Calculated properties

| formula | space group | case | functional | remark | result |
|---|---|---|---|---|---|
| Tl$_3$YLa$_2$S$_3$TeSe$_2$ | No. 1 | - | PBEsol | - | speed of sound (longitudinal, polycrystalline) 3.204 km/s; transverse sound velocity v$_t$ of the polycrystalline aggregate 1.763 km/s; elastic-constant Debye temperature T$_D$ 189.7 K |
| SnHf$_2$S$_3$Se$_3$ | No. 156 | -1.5% (0001) biaxial strain | LDA | - | strain energy E$_s$ 4.848 meV atom⁻¹; mean biaxial stress (tension positive) -2.337 GPa |
| RhPd | R-3m | - | vdW-DF2 | - | electronic density of states near the Fermi level (within about 0.2 eV) 2.087 states/eV per atom; ⟨v$_F$⟩ 3.130 10⁵ m/s; ħω_p (directional average) 6.664 eV; unscreened plasma energy in the basal plane 6.675 eV; c-axis Drude plasma frequency 6.642 eV; bulk resistivity × MFP, directional mean 4.677 10⁻¹⁶ Ω m² |
| InZn$_3$Ag$_4$La$_2$ | No. 38 | - | PBEsol | - | density 8.002 g/cc; nearest-neighbor distance averaged over all atoms 2.681 Å; length of lattice vector a 6.534 Å; b lattice parameter 6.788 Å; lattice parameter c 9.548 Å; average distance from Zn to its 5 nearest neighbors 2.553 Å |
| Ag4Zn2Si2Se3S5 | P1 | +3% uniaxial strain along [100] | PBEsol | - | lowest zone-center optical phonon frequency (negative if imaginary) 33.10 1/cm |
| YCuSTe | R-3m | - | LDA | - | atomic volume 22.2 Å³ per atom |
| InScY$_2$N$_4$ | No. 65 | - | r2SCAN | - | atomic volume 13.5 Å³ per atom |
| Ga2AlP2As | Imm2 | - | PBEsol | - | incompressibility 80 GPa |
| RbCuS | P63/mmc | - | LDA | - | conduction-band effective mass 0.14 mₑ |
| Fe3N2 | I4/mmm | +0.75% uniaxial strain along [100] | BEEF-vdW | not the ground state | atomic volume 9.6 Å³ per atom |
| AuAg$_2$ | No. 71 | - | HSE12s | - | electronic density of states near the Fermi level (within about 0.2 eV) 0.235 states/eV per atom; ⟨v$_F$⟩ 12.88 10⁵ m/s |
| Cu2CaGeTe4 | I-42m | -2.4% biaxial strain in the (100) plane | PET-OMat-S+D3(BJ) (machine-learned potential) | - | atomic volume 29.0 Å³ per atom |